compound  space group  method  result
KTP-type CsTiO(AsO4)  -  HSE  calculated minimum direct energy gap 4.73 eV; calculated Eg^SOC 4.73 eV
C12H34Cl2N2O2  P-1  HSE  calculated minimum direct energy gap 7.13 eV; calculated Eg^SOC 7.03 eV
CrSbS4  C2/m  HSE  calculated minimum direct energy gap 1.31 eV; calculated Eg^SOC 0.89 eV
Ti2ON2  P1  r²SCAN  calculated minimum direct energy gap 1.30 eV